When Co(PF3)3_ads on cobalt (0001) is calculated with optB88-vdW//rev-vdW-DF2 (remark: the same calculation in rev-vdW-DF2 missed its lab check; a bond is so stretched that an adsorbate may be little more than its pieces; a ligand is bound by another atom than usual; some starts fell apart, so it may be short-lived), the formation energy relative to Co(s), HF(g), PH3(g) and H2(g) is -7.73 eV.

When the complex formed by barium incorporated on the hafnium sublattice and niobium incorporated on the hafnium sublattice in baddeleyite-type hafnium oxide (charge -1, atom: Nb with 7 O at 1.87 to 2.37 Å, part of the defect) is calculated with r²SCAN ΔSCF (remark: such values missed their lab check, which had only other elements), the Nb 3d binding energy minus that of niobium substituting for hafnium in charge state +1 is -0.75 eV, the initial-state term of ΔEB(Nb 3d) (reference: Nb on the Hf site, defect charge +1) is -0.79 eV and the final-state contribution to the Nb 3d core-level shift relative to Nb on the Hf site in charge state +1 is 0.04 eV.

We ran r²SCAN-D4/SMD//B3LYP-D4 on the aqueous reaction of HF2⁻ with [In(OH)3-OSi(OH)3]⁻ (a cluster representing a silicate of In) that breaks the In–O bond (1 M etchant, 3 more waters treated explicitly, bond from the metal to the incoming group forms first) (remark: this method missed its lab check; continuum solvation is poor at so high a charge; includes the metal's uptake of water; the metal may hold too few waters; forms with a further bridge, which can be much lower, were left out) and found that its free energy of the pre-reaction complex with respect to the isolated reactants at 25 °C is -31.4 kJ mol⁻¹, its Gibbs free energy of the first transition state (In-F bond formation) relative to the separated reactants at 25 °C is -10.6 kJ mol⁻¹, its ΔG of the first intermediate (bond unbroken, new non-aqua ligand on the metal) vs. separated reactants at 25 °C is -38.1 kJ mol⁻¹ and its ΔG‡(TS3) relative to separated reactants (In–O scission + 2 H transfers, 25 °C) is -30.0 kJ mol⁻¹.

When the aqueous cleavage of the Ti-N bond of Ti(NH2)3-NHTi(NH2)3 (a cluster model of a nitrogen-rich nitride of Ti) by HO2⁻ (keeping its O-O bond) (3 further explicit waters, etchant at 1 mol/L, a path on which the metal first binds the new group) is calculated with ωB97M-V/C-PCM//B3LYP-D4 (remark: this method missed its lab check; the metal has fewer neighbors than in many solids, so may react far more easily than its film; the metal may hold too few waters; ωB97M-V's barriers on metals are below measured ones; forms with a further bridge, which can be much lower, were left out), the Gibbs free energy of activation ΔG‡ at 25 °C for the greatest climb from the reactants or any previously reached minimum is 34.7 kJ mol⁻¹ and the log10 k (Eyring, per bond, k in s⁻¹, 25 °C, 1 M etchant) is 6.7.

We ran HISS on the complex formed by arsenic incorporated on the silicon sublattice and boron incorporated on the carbon sublattice in 4H-silicon carbide (on the quasi-cubic site of C and the quasi-cubic site of Si, net spin 1 μB at charge +1 and 0 μB at charge 0) (remark: this method missed its lab check) and found that its (+/0) CTL above the VBM is 0.26 eV and its (+/0) CTL below the CBM is 3.42 eV.

We ran B3LYP-D4/C-PCM on the first intermediate in the aqueous cleavage of the Ti-O bond of TiF3-OSi(OH)3 (a cluster model of a silicate of Ti) by H2O2 (keeping its O-O bond) (3 further explicit waters, etchant at 1 mol/L, a path on which the metal first binds the new group; at this point: with the bond whole and a new group other than water on the metal) and found that its Ti–O(leaving group) distance is 1.822 Å.

When the reaction [Ga(H2PO4)2(H2O)4]⁺ + H2PO4⁻ ⇌ [Ga(H2PO4)3(H2O)3] + H2O in water (ligand, in any protonation state: phosphate) is calculated with ωB97M-V/SMD//B3LYP-D4 with 12 explicit outer waters (remark: this method missed its lab check; the method's mean absolute error on like measurements is 2.5 log units), the decadic logarithm of the complexation constant at 25 °C is 0.8 and the standard free energy of reaction (ΔG°_r, 25 °C) is -4.5 kJ mol⁻¹.

When the gold interstitial in gallium arsenide (GaAs) (charge +1, atom: Ga with 4 As at 2.40 to 2.68 Å and 1 Au at 2.54 Å, 2.5 Å from the defect) is calculated with r²SCAN ΔSCF (remark: such values missed their lab check, which had only other elements; one k-point can split like atoms by about 0.3 eV), the Ga 2p core-level binding energy shift from the defect-free crystal is 0.37 eV, the initial-state contribution to the Ga 2p core-level shift relative to the perfect crystal is 0.41 eV and the core-hole screening component of the gallium 2p XPS chemical shift vs. the defect-free crystal is -0.04 eV.

We ran HSE06-D3(BJ)//r²SCAN+rVV10 on the reaction Al(CO)* + 3 F* → Al vacancy + AlF3(CO)(g) at a top Al atom (originally bonded to 5 F) on amorphous AlF3 (a-AlF3) (surface unit cell of 1.39 nm²) (remark: not checked against measurements; a state may be metastable; one site of one small amorphous model) and found that its desorption energy (E_des) of the etch product is 3.36 eV.

We ran transition-state theory with Eckart tunneling on ωB97M-V//ωB97X-D3(BJ) on the gas-phase reaction SiH(CH3)2(OCH3) + CH3OH → SiH(CH3)(OCH3)2 + CH4 (remark: this method missed its lab check on rates) and found that its log10 of the reaction efficiency k/k_coll at 100 °C in the high-pressure limit is -27.1, its log10 of the reaction efficiency k/k_coll at 200 °C in the high-pressure limit is -22.6, its log10 of the reaction efficiency k/k_coll at 300 °C in the high-pressure limit is -19.7 and its log10 of the reaction efficiency k/k_coll at 400 °C in the high-pressure limit is -17.6.

We ran r²SCAN ΔSCF on r²SCAN+rVV10 geometries on an O atom (bonded to H and C, and to Ru of the surface) of intact adsorbed tBuOH on clean Ru(0001) (surface coverage 0.99 nm⁻²) (remark: its lab check passed, but had no case like this) and found that its O 1s BE (vs. EF, one-point calibration to experiment) is 532.75 eV.

When oxygen-deficient In-doped rutile TiO2 (2 Ti-site In and 1 O vacancy in 16 f.u.) (most stable of the configurations tested, unstressed P1 structure, axes as in ideal rutile with a ≤ b) is calculated with PBEsol on r²SCAN+rVV10 geometries (remark: this method missed its lab check; the rutile cell can't hold a distortion that may lower it), the ion-clamped dielectric constant in the a direction is 6.33, the bb component of the electronic dielectric tensor is 6.32 and the ε^∞_cc is 7.41.

When F on O's site next to N on O's site in rutile GeO2 in P42/mnm (charge 0, C2v symmetry, local vibrational mode: the highest of 2) is calculated with r²SCAN (remark: its lab check passed, but had no case like this; may lie within the host's longitudinal optical band), the harm. freq. is 915 cm^-1 and the harmonic wavenumber after ¹⁴N → ¹⁵N isotopic substitution at the defect N atom is 890 cm^-1.

We ran r²SCAN+rVV10 on one N2 molecule in La2Si2O7 in non-crystalline form (guest at the saddle point, in the migration bottleneck of one glass model, centred 1.68 Å from the nearest atom before gas insertion, tightest contact N to O 2.44 Å) (remark: a learned potential made the glass; bonds of the glass change; what the saddle joins is unconfirmed; the barrier is only a lower bound for its path; one of the path's saddles is unconfirmed, so the barrier may be too low) and found that its sum of the net Bader charges of the molecule's atoms is -0.11 e, its molecular bond length d is 1.119 Å, its max. atomic displ. (host atoms) is 1.66 Å and its glass deformation energy E_def is 1.59 eV.

We ran PBE0-D3(BJ)/SMD//B3LYP-D4 on aqueous Sn-O scission with OH⁻ as the etching species (Sn(OH)-OSnOH cluster for SnO) (hydrolysis reaction, 3 additional explicit waters, etchant concentration 1 mol/L) (remark: this method missed its lab check; rough, as its top isn't a saddle; the metal has fewer neighbors than in many solids, so may react far more easily than its film; the metal may hold too few waters; ωB97M-V's barriers on metals are below measured ones; forms with a further bridge, which can be much lower, were left out) and found that its Gibbs free energy of activation ΔG‡ at 25 °C for the greatest climb from the reactants or any previously reached minimum is 29.6 kJ mol⁻¹ and its log10 k (Eyring, per bond, k in s⁻¹, 25 °C, 1 M etchant) is 7.6.

When Mn interstitial in a-Al2O3 (charge state +1, EF at midgap, averaged over the lowest-energy site of each cell) is calculated with HSE06 on r²SCAN geometries (remark: not checked against measurements; a learned potential made the glass; charge or spin leaves the guest in some cells; an electronic state is unsure), the solution energy relative to a free Mn atom is -1.70 eV.

We ran PW6B95-D3(BJ)//ωB97X-D3(BJ) on the gas-phase silylation Co(acac)2 + SiHCl3 → Co(SiCl3)(acac) + Hacac, with Hacac as the enol form of acetylacetone (Hacac: acetylacetone (enol), acac: acetylacetonate) (remark: not checked against measurements) and found that its enthalpy of reaction at 298 K is 149.1 kJ mol⁻¹.

We ran DD-RSH-CAM on the iron interstitial in PZT 50/50 (Pb2ZrTiO6) in R3m, No. 160 (remark: a lower state may be missing; less sure for a partly filled d or f shell; this method missed its lab check) and found that its (5+/3+) CTL above the VBM is 0.40 eV, its (5+/3+) CTL below the CBM is 4.02 eV, its (3+/2+) CTL above the VBM is 2.36 eV, its (3+/2+) CTL below the CBM is 2.05 eV, its (2+/0) CTL above the VBM is 3.21 eV and its (2+/0) CTL below the CBM is 1.21 eV.

When the etch step *OH + *OH → *O + H2O(g) (H2O forming from OH and a neighbouring OH; once the site has reacted with 2 HF) on adsorbate-free (1-102) surface of alpha-phase Al2O3 (1.22 nm² supercell) is calculated with rev-vdW-DF2//r²SCAN+rVV10 (remark: not checked against measurements; a better way to the gas may need less; the initial surface may have a lower form), the max(E_later − E_earlier) over all pairs of states on the reaction pathway, desorption included is 3.77 eV.

We ran r²SCAN+rVV10 on the reaction NiCl2* + pyridine(g) → NiCl2(py)* (py = pyridine) at a top Ni atom (originally bonded to 5 O) on bare NiO(100) surface (surface unit cell of 1.38 nm²) (remark: not checked against measurements) and found that its ΔE_rxn for the ligand-uptake step is -1.52 eV.

We ran LAK on r²SCAN geometries on an O atom (bonded to 1 Ga and 2 Zn; 3.58 Å from the defect) at interstitial H (charge +1; as a hydroxyl; nearest metals Ga at 2.4 Å, Zn at 2.5 Å, Ga at 2.6 Å, Ga at 3.0 Å and Ga at 3.1 Å) in amorphous Ga-Zn-O with Ga:Zn = 2:1 (remark: such values missed their lab check; a learned potential made the glass; the sign means little, as η is near 1) and found that its ¹⁷O quadrupole coupling C_Q (eQV_zz/h) is 4.19 MHz.

When an In atom (bonded to 6 O; 3.72 Å from the defect) at an O vacancy holding one H (charge -1; as H on metal; the missing O was bonded to 1 In, 1 Ga and 1 Zn; nearest metals In at 1.7 Å, Ga at 1.8 Å, Ga at 2.7 Å, Ga at 3.1 Å and In at 3.7 Å) in a-InGaZnO (In:Ga:Zn = 3:2:1) is calculated with LAK on r²SCAN geometries (remark: such values missed their lab check, which had only other elements; a learned potential made the glass; metals trap two of the electrons, and in HSE06 such forms are almost never as stable as charge +1; includes a lasting rearrangement of the glass), the ¹¹⁵In nuclear quadrupole coupling constant (C_Q) is 122 MHz.

When the reaction Ti(N(CH3)2)2Cl2* → Ti(N(CH3)2)Cl2* + N(CH3)2* on Al-terminated Al3Ti(110) precovered with 17.1 H per nm² (1.4 nm² surface supercell) is calculated with RPBE//rev-vdW-DF2 (remark: the layer rearranges into a higher form than its reference, and a lower one may exist; the search may have missed a lower arrangement of the layer), the apparent activation barrier, referenced to the gas-phase reactant is 1.02 eV and the transition-state energy relative to that on the clean surface, both referenced to the gas phase is 0.66 eV.

When the reaction Ni(acac)2* → Ni(acac)* + acac* on Al/Ni-terminated NiAl(110) precovered with 11.0 H per nm² (1.64 nm² cell, acac: acetylacetonate) is calculated with harmonic transition-state theory on r²SCAN+rVV10//rev-vdW-DF2 (remark: the same calculation in rev-vdW-DF2 missed its lab check on clean surfaces' barriers; the saddle has no imaginary mode on a rigid slab; DFT didn't follow the whole path; the saddle is mainly another motion than the bond's breaking; may be too fast, as any rise to the separated fragments isn't counted), the log10 k_fwd (s⁻¹) at 200 °C is 4.4, the log10 k_fwd (s⁻¹) at 300 °C is 5.9, the log10 k_fwd (s⁻¹) at 400 °C is 7.0 and the log10 of the probability of reaction per impinging gas molecule at 300 °C, provided the layer does not block it is 0.0.